[ωB97M-V/SMD//B3LYP-D4] cleavage of the Si–O bond in Si(OH)3-OH by aqueous HF2⁻, 1 further explicit water, etchant at 1 mol/L, associative path (remark: this method missed its lab check; with so few waters the separated reactants lie too high, so the etchant seems too reactive): gas-phase electronic part of the Gibbs energy barrier at 25 °C = -104.1 kJ/mol, continuum solvation part of the Gibbs energy barrier at 25 °C = 84.5 kJ/mol, zero-point part of the Gibbs energy barrier at 25 °C = 9.9 kJ/mol, thermal enthalpy part of the Gibbs energy barrier at 25 °C = 0.9 kJ/mol, entropic (-TΔS) part of the Gibbs energy barrier at 25 °C = 44.6 kJ/mol
[ωB97M-V/SMD//B3LYP-D4] aqueous cleavage of the P-O bond of [PH(O)2-OCH2CH3]⁻ by OH⁻, 3 added explicit waters, c(etchant) = 1 mol/L, along the associative path (remark: this method missed its lab check; continuum solvation is poor at so high a charge): gas-phase electronic part of the Gibbs energy barrier at 25 °C = 308.3 kJ/mol, continuum solvation part of the Gibbs energy barrier at 25 °C = -264.9 kJ/mol, zero-point part of the Gibbs energy barrier at 25 °C = 17.0 kJ/mol, thermal enthalpy part of the Gibbs energy barrier at 25 °C = -2.6 kJ/mol, entropic (-TΔS) part of the Gibbs energy barrier at 25 °C = 59.2 kJ/mol
[ωB97M-V/SMD//B3LYP-D4] OH⁻-mediated Si–N bond breaking in the Si(NHSiH3)2(OH)-NHSiH3 cluster model of silicon nitride in water, 3 added explicit waters, c(etchant) = 1 mol/L, along the associative path (remark: this method missed its lab check; ωB97M-V's Si-N barriers are far below those from measured etch rates): gas-phase electronic part of the Gibbs energy barrier at 25 °C = 42.4 kJ/mol, continuum solvation part of the Gibbs energy barrier at 25 °C = 2.1 kJ/mol, zero-point part of the Gibbs energy barrier at 25 °C = 0.0 kJ/mol, thermal enthalpy part of the Gibbs energy barrier at 25 °C = -8.1 kJ/mol, entropic (-TΔS) part of the Gibbs energy barrier at 25 °C = 22.3 kJ/mol
[ωB97M-V/SMD//B3LYP-D4] aqueous cleavage of the Zn-O bond of Zn(OH)(H2O)2-OGa(OH)2(H2O) (a cluster model of an oxide of In, Ga, Zn or Sn, such as IGZO or ITO) by oxalic acid, explicit solvation by 3 further H2O, 1 mol dm⁻³ etchant, mechanism in which the metal first coordinates the new ligand (remark: this method missed its lab check; the metal has fewer neighbors than in many solids, so may react far more easily than its film; the metal may hold too few waters; ωB97M-V's barriers on metals are below measured ones; forms with a further bridge, which can be much lower, were left out): gas-phase electronic part of the Gibbs energy barrier at 25 °C = 19.9 kJ/mol, continuum solvation part of the Gibbs energy barrier at 25 °C = 3.4 kJ/mol, zero-point part of the Gibbs energy barrier at 25 °C = 1.4 kJ/mol, thermal enthalpy part of the Gibbs energy barrier at 25 °C = -3.5 kJ/mol, entropic (-TΔS) part of the Gibbs energy barrier at 25 °C = 6.7 kJ/mol